Q: What does HSE06 give for Zn3MgO4 [C2/m]?
A: The shortest distance between two atoms is 1.943 Å.

Q: What does HSE06 give for yttrium disulfide [C2/m]?
A: The shortest distance between two atoms is 2.061 Å.

Task: estimate the r2SCAN result for In3Pt2Y2 [C2/m].
Answer: shortest distance between two atoms 2.742 Å

Task: estimate the HSE06 result for AlGa5N3Sb3 [Cm].
Answer: shortest distance between two atoms 1.847 Å

Q: What does HSE06 give for HgCsBrI2 [P2_1/m]?
A: The shortest distance between two atoms is 2.617 Å.

Q: What does HSE06 give for barium pyrovanadate [C2/m]?
A: The shortest distance between two atoms is 1.668 Å.

Task: estimate the r2SCAN result for AlAg2La8 [C2/m].
Answer: shortest distance between two atoms 2.990 Å

Q: What does r2SCAN give for RuAsSe [P21]?
A: The shortest distance between two atoms is 2.386 Å.

Task: estimate the r2SCAN result for Ti2MnS4 [C2/m] (remark: doubtful).
Answer: shortest distance between two atoms 2.422 Å

Task: estimate the HSE06 result for α-osmium tetraphosphide [P2_1/c].
Answer: shortest distance between two atoms 2.167 Å

Q: What does PBEsol give for FeMn2 [C2/m]?
A: The shortest distance between two atoms is 2.360 Å.

Task: estimate the PBEsol result for copper antimony disulfide [C2/c].
Answer: shortest distance between two atoms 2.280 Å